Pnma CaSnO₃ (010)/Fm3̄m CaS (100) interface by r2SCAN+rVV10 → work per unit area to separate the interface into two free surfaces 2.06 J m-2, closest atomic contact across the interface 2.33 angstrom, interfacial dipole 0.538 eV
Fm3̄m Pt (100)/F4̄3m BeTe (100) interface, lattice match 2 by r2SCAN+rVV10 (remark: this method failed a lab check: work of separation) → work per unit area to separate the interface into two free surfaces 3.25 J m-2
Fm3̄m BaO (100)/Cmc2₁ Rb₂S₃ (010) interface by r2SCAN+rVV10 → work per unit area to separate the interface into two free surfaces 0.401 J m-2, closest atomic contact across the interface 2.84 angstrom, interfacial dipole 0.440 eV
Si₀.₀₃₁₂₅Ge₀.₉₆₈₇₅/Si₀.₂₅Ge₀.₇₅ heterojunction, coherently strained to (001)-oriented Si by HSE06 + spin-orbit coupling → band offset CBM(Si₀.₂₅Ge₀.₇₅) − CBM(Si₀.₀₃₁₂₅Ge₀.₉₆₈₇₅) -0.100 eV, band offset VBM(Si₀.₀₃₁₂₅Ge₀.₉₆₈₇₅) − VBM(Si₀.₂₅Ge₀.₇₅) 0.226 eV, calculated band gap Eg of Si₀.₀₃₁₂₅Ge₀.₉₆₈₇₅ 0.483 eV, calculated band gap Eg of Si₀.₂₅Ge₀.₇₅ 0.608 eV
Fm3̄m Au (111)/P6₃mc ZnO (112̄0) interface by r2SCAN+rVV10 (remark: this method failed a lab check: work of separation) → work per unit area to separate the interface into two free surfaces 1.12 J m-2
Pm3̄m CoGa (110)/Fm3̄m MgO (100) interface by r2SCAN+rVV10 → closest atomic contact across the interface 2.40 angstrom, interfacial dipole 1.58 eV
V₄Ga₂C [#227] by r²SCAN → net magnetic moment μ 0.00 μ_B/atom
P4/nmm LaOF (001)/P4/nmm LaOCl (001) interface by r2SCAN+rVV10 → work per unit area to separate the interface into two free surfaces 1.30 J m-2, closest atomic contact across the interface 2.46 angstrom, interfacial dipole -0.414 eV
BiTeCl on phosphorene by r2SCAN+rVV10 (remark: unreliable, as it has next to no gap) → adhesion energy 12.0 meV Å⁻², interface spacing 3.40 angstrom, interfacial dipole -0.0152 eV
Im-3m W(110) on Pnma IrGe(101) by r2SCAN+rVV10 → work per unit area to separate the interface into two free surfaces 4.75 J m-2, closest atomic contact across the interface 2.53 angstrom, interfacial contact potential -0.200 eV
TiN (001) on a KTaO₃ (110) (cubic perovskite structure) substrate by r2SCAN+rVV10 (remark: this method failed a lab check: a work of adhesion's change between two substrates) → reversible work per unit area to separate the interface into two free surfaces 0.930 J m-2, work of adhesion (lesser of the work of separation and twice the metal surface energy) 0.932 J m-2, θc 119 deg
In₀.₈₇₅Ga₀.₁₂₅As/Al₀.₆₈₇₅Ga₀.₃₁₂₅As₀.₆₂₅Sb₀.₃₇₅ heterojunction, coherently strained to (001)-oriented In₀.₃₇₅Al₀.₆₂₅As by HSE06 + spin-orbit coupling → band offset CBM(Al₀.₆₈₇₅Ga₀.₃₁₂₅As₀.₆₂₅Sb₀.₃₇₅) − CBM(In₀.₈₇₅Ga₀.₁₂₅As) 1.12 eV, band offset VBM(In₀.₈₇₅Ga₀.₁₂₅As) − VBM(Al₀.₆₈₇₅Ga₀.₃₁₂₅As₀.₆₂₅Sb₀.₃₇₅) 0.0794 eV, calculated band gap Eg of In₀.₈₇₅Ga₀.₁₂₅As 0.376 eV, calculated band gap Eg of Al₀.₆₈₇₅Ga₀.₃₁₂₅As₀.₆₂₅Sb₀.₃₇₅ 1.58 eV